DFT-r2SCAN predicts that Al,Ta-codoped polar orthorhombic ZrO2 (Pca2₁) with 6.25% Al and 6.25% Ta on the cation sites (ε = -2% (biaxial), (001) film, Zr28Al2Ta2O64 SQS supercell, uniform P reversal along the tetragonal-mediated path) (remark: the same calculation in r2SCAN+rVV10 missed its lab check; real films switch at far lower fields) has a forward intrinsic coercive field (maximum-slope estimate from the switching path) of 8.5 MV/cm and an intrinsic coercive field from the maximum slope of the switching path, backward of 10.4 MV/cm.
DFT-r2SCAN gives an ordered alloy with Ta substituting for 1 of 16 Cu atoms in Cu in Fm-3m (charge-neutral Cu15Ta supercell (Im-3m) under uniaxial tensile stress along [110]) (remark: not checked against measurements; earlier instabilities weren't tested) an ideal tensile strength σ_ideal at the first Cauchy stress maximum of 4.11 GPa, an engineering strain corresponding to the ideal tensile strength of 6.2 % and a change in ideal tensile strength relative to the pure host of -24.4 %.
DFT-HSE06 predicts that near-interface C interstitial in Si4O5N2/Si(001) (0.7 Å into the Si from interface 2, bonded to 1 H + 3 Si at charge +2, bonded to 3 Si at charge -2) (remark: one site in one model; the defect moves or rebonds away from this site) has a net spin polarization N↑ − N↓ in charge state +2 of 0.00 Bohr magnetons, a nearest-neighbour distance of the C atom (C–H), q = +2 of 1.087 Å and an IAO charge on the carbon atom (q = +2) of -0.95 e.
DFT-PBEsol gives the band of the antisymmetric C-H stretch of CH2 bonded to C and Si (mixed with the antisymmetric C-H stretch of CH2 bonded to two C; one mode per cell) at the reacting site after the step O-H* + O-Si(nPr)Cl2* → (O)2Si(nPr)Cl* + HCl (earlier: Si(nPr)Cl3 binds at O-H and loses Cl as HCl) on amorphous SiO2 with 4.1 OH per nm² (1.5 nm² cell) (remark: one small patch, and a learned potential made the glass; the product may have lower forms) an average length of the bonds undergoing the stretching vibration of 1.108 Å.
RPBE on r²SCAN geometries predicts that vacancy-assisted Cu migration in Ni3Si in Pm-3m (on the Ni sublattice, in a pair with one Ni vacancy) (remark: the same calculation in r2SCAN missed its lab check; an upper bound) has a diffusion activation energy at constant vacancy concentration of 0.84 eV.
BEEF-vdW on rev-vdW-DF2 geometries gives an ordered monolayer of the carboxylic acid C19H38O2 (R-COOH → RCOO* + ½ H2, R = octadecyl) on bare TiN(100) (remark: this kind of calculation missed its lab check) a most stable coverage by energy per molecule (among 3.2, 3.74 and 4.48) of 4.48 molecules/nm².
r²SCAN+rVV10 gives the reaction Si-OH + H2S → Si-SH + H2O of one molecule with one Si-OH bond in amorphous SiO2 with one OH group to six Si (modelled as Si36O75H6) (at one 1.61 Å bond picked as typical, with the attacked Si bonded to 4 O, and the leaving O to 1 H and 1 Si at an angle of 117° to the bond) (remark: not checked against measurements; the glass is a bond-switching model) an energy of the pre-reaction complex relative to the gas-phase molecule and the bare glass of -0.27 eV.
DFT-r2SCAN gives Zn-decorated Σ5 (310)[001] symmetric tilt GB in face-centred cubic Rh (substitutional (Rh replaced), solute loading 4.38 atoms per nm²) a shortest zinc-rhodium distance of 2.41 Å, a Bader charge of the Zn solute of 0.45 e and an extra boundary-normal displacement of the grains compared with the clean boundary (positive = expansion) of -0.07 Å.
LAK ΔSCF on r²SCAN geometries predicts that an In atom (with a share of the trapped electrons; neighbours O at 2.16, 2.18, 2.43 and 2.59 Å; nearest metal Ga at 2.75 Å; 1.73 Å from the defect) at an O vacancy with one H 4.0 Å away (charge -1; as H on metal; the missing O was bonded to 1 In, 1 Ga and 1 Zn; the metals nearest to the vacant site are Ga at 1.4 Å, In at 1.7 Å, Zn at 2.2 Å, Zn at 3.3 Å and In at 3.5 Å) in amorphous form of InGaZnO4 (remark: not checked against measurements; a learned potential made the glass; metals trap two of the electrons, and in HSE06 such forms are almost never as stable as charge +1; without the cell's charged background, about 0.2 eV higher per unit of positive charge) has an In 3d binding energy relative to the average for indium in the defect-free film of -0.07 eV.
optB88-vdW//rev-vdW-DF2 gives NH3* → NH2* + H* on Ir(111) precovered with 9.7 O/nm² (surface cell area 1.03 nm²) (remark: the same calculation in rev-vdW-DF2 missed its lab check on clean surfaces' barriers; the layer rearranges into a higher form than its reference, and a lower one may exist; the barrier may be too high, as the path starts above the reactants' lowest state; the search may have missed a lower arrangement of the layer) an ETS − EIS, with the adsorbed reactant as initial state of 1.93 eV and an activation energy of the reverse reaction from the separately adsorbed products of 0.36 eV.
ωB97X-D3(BJ) predicts that a ligand-exchange intermediate for IrF6(g) + Ga(CH3)3(g) → Ir(CH3)F5(g) + Ga(CH3)2F(g) (quartet, whose only reacting bonds are the old Ir-F and the new Ga-F) has a ΔS(298 K, 1 bar) relative to separated reactants of -94.3 J/(mol K), a r_F–Ga (extra reactant–reactant bond) of 2.05 Å, a MBO of the extra F–Ga bond between the two reactants of 0.36, a q_Hirshfeld (first reactant fragment) of -0.32 e and an α minus β electron population on the first reactant's atoms of 2.00.
RPBE//rev-vdW-DF2 predicts that Ru(C2H5)Cl3* + H* → RuCl3* + C2H6* on RuAl(110) (Al/Ru termination) (remark: this method puts whole depositions too far uphill) has a reaction energy relative to isolated adsorbed species, without coadsorbate interactions of 0.38 eV.
HSE06 on r²SCAN geometries gives a Ga atom (bonded to 6 O; 3.11 Å from the defect) at interstitial H (charge -1; as a hydroxyl; nearest metals Ga at 2.5 Å, Ga at 2.5 Å, Ga at 2.8 Å, Ga at 2.9 Å and Ga at 3.1 Å) in amorphous Ga2O3 (remark: such values missed their lab check; a learned potential made the glass; metals trap two of the electrons) a C_Q (e²qQ/h) of ⁷¹Ga of 19.7 MHz.
PBEsol on rescaled r²SCAN geometries predicts that an unsupported nanowire of diameter 0.65 nm with its axis along [111], made of TaN in Fm-3m (24-atom Ta12N12 repeat unit) (remark: this method missed its lab check on elements' work functions; partly reconstructed from the ideal cut; counted from a Fermi level inside its gap) has a work function of 3.45 eV.
PBEsol on HSE06 geometries predicts that a vanadium atom occupying a Hf lattice site in zircon-type HfSiO4 (charge 0, spin 1/2, about D2d symmetry, nucleus: Hf with 8 O at 2.11 to 2.27 Å, 3.58 Å from the atom with the most spin, mean of 4 alike) (remark: hardly checked against measurements for such a metal; the isotropic part lacks core polarization) has a ¹⁷⁷Hf Fermi contact hyperfine interaction of 0.67 MHz and a ¹⁷⁷Hf anisotropic hyperfine parameter b (A∥ = a + 2b) of -0.15 MHz.
LAK on r²SCAN geometries gives an H atom (neighbours Ga at 1.73 Å (which has 4 O), Ga at 1.75 Å (3 O); nearest O at 2.48 and 2.58 Å) at an O vacancy holding two H (charge +2; as one H on metal and a hydroxyl; the missing O was bonded to 3 Ga; nearest metals Ga at 1.9 Å, Ga at 2.0 Å, Ga at 2.4 Å, In at 3.3 Å and Ga at 3.3 Å) in In-Ga-O in the amorphous phase (In:Ga at. ratio 1:1) (remark: such values missed their lab check, which had only other elements; a learned potential made the glass) a ²H quadrupole coupling constant C_Q of 0.078 MHz and a η (EFG) of 0.17.
r²SCAN on r²SCAN+rVV10 geometries predicts that a Sn atom (in C6H18N3Sn; bonded to 3 N, and to O of the surface) of the adsorbed product of the step O-H* + Sn(NMe2)4 → O-Sn(NMe2)3* + HNMe2 on Si(100)-(2×1), with one OH and one H on each dimer, and every OH on the same side of the row (coverage 0.85 per nm²) (remark: the surface is metastable, as it has a lower form; the product may have lower forms; less sure, as electrons probably drifted into a level that the hole pulls down) has a QTAIM charge of Sn in the presence of the core hole, including the hole's charge of 2.39 e and a ΔN_Bader of the adsorbate (core-hole state minus ground state, overestimates charge transfer) of 0.24.
ωB97M-V/SMD//B3LYP-D4 gives the aqueous cleavage of the Si-O bond of SiF-O at a bridgehead of the cage Si(OSiH2O)3SiH (a cluster model of SiO2) by HF (3 extra explicit H2O, [etchant] = 1 M, associative pathway) (remark: this method missed its lab check; the change with temperature is unreliable) a largest free energy barrier at 80 °C measured from the reactants or any preceding minimum of 66.1 kJ mol⁻¹ and a log10 k (Eyring, per bond, k in s⁻¹, 80 °C, 1 M etchant) of 3.1.
HSE06 on r²SCAN geometries predicts that InAs (F-43m) with Sc replacing 3.12% of the In atoms (5.6×10²⁰ cm⁻³) (regular array of uncharged dopant atoms, r2SCAN+rVV10-optimized cell of the undoped host, spin-orbit effects omitted) (remark: not checked against measurements) has a shift of the valence band maximum on doping, referenced to the host atomic cores of -0.074 eV, a Bloch spectral weight of the VB edge of 95 %, a projection of the VBM state onto Sc of 2.7 %, a CBM shift upon doping, with host-core alignment of 0.094 eV, a Bloch spectral weight of the CB edge of 96 % and a Sc character at the bottom of the conduction band of 0.5 %.
DFT-r2SCAN gives vacancy-assisted Os migration in Ni2Si in Pnma (Ni-site species + V_Ni pair, cell setting with b < a < c) (remark: not checked against measurements; activation energies built on it missed their lab check) an Em along [010] of 1.75 eV, an upper-bound migration barrier for diffusion in the (100) plane of 2.57 eV, an upper-bound activation energy for migration in three dimensions of 2.91 eV and an energy of the highest solute–vacancy exchange transition state above the lowest-energy solute–vacancy pair of 1.75 eV.
r²SCAN ΔSCF predicts that a defect pair of a Na atom occupying a Cd lattice site and an interstitial H atom in CdTe (charge 0, atom: Te with 1 H at 1.66 Å and 3 Cd at 2.92 Å, 1.7 Å from the defect) (remark: such values missed their lab check, which had only other elements) has an EB(Te 3d) − EB(Te 3d, perfect crystal) of 0.96 eV, a Te 3d BE shift due to initial-state effects, relative to the perfect lattice of 0.62 eV and a final-state relaxation contribution to the Te 3d BE shift from the perfect-lattice value of 0.34 eV.
r²SCAN+rVV10 gives an m-HfO2 (-111) slab in vacuum (P21/c, 5 cation layers) (each face with 4 O exchanged for NH per 44 Å²) (remark: not checked against measurements) an interlayer relaxation between cation layers 1 and 2 relative to the bulk (numbered from the surface, averaged over both faces) of -0.6 % and an interlayer relaxation between cation layers 2 and 3 relative to the bulk (numbered from the surface, averaged over both faces) of 0.3 %.
G0W0@ωB97X-D3(BJ)//ωB97X-D3(BJ) predicts that gaseous AsMe2(SMe) (name: (methanethiolato)dimethylarsine) has an electron binding energy of occupied level 1, numbered downward from the highest with degenerate levels taken together of 8.6 eV, an electron binding energy of occupied level 2, numbered downward from the highest with degenerate levels taken together of 9.1 eV, an electron binding energy of occupied level 3, numbered downward from the highest with degenerate levels taken together of 10.9 eV, an electron binding energy of occupied level 4, numbered downward from the highest with degenerate levels taken together of 11.5 eV, an electron binding energy of occupied level 5, numbered downward from the highest with degenerate levels taken together of 12.4 eV and an electron binding energy of occupied level 6, numbered downward from the highest with degenerate levels taken together of 14.1 eV.
DD-r²SCAN gives a Zr-site vacancy in ZrSiO4 in I4_1/amd (spin-polarized, total moment 0 μB at charge state -2 and 1 μB at charge state -3) (remark: a lower electronic state was found; one charge is never the lowest (negative U); the carrier changes its orbital on the way; one vibration describes it poorly; such barriers missed their lab check, and real ones can be far lower) a Marcus barrier for electron capture in charge state -2 of 0.07 eV, a classical barrier for hole capture at charge state -3 (configuration-coordinate diagram) of 0.12 eV and a Marcus activation energy for hole capture by the defect in charge state -3 of 0.12 eV.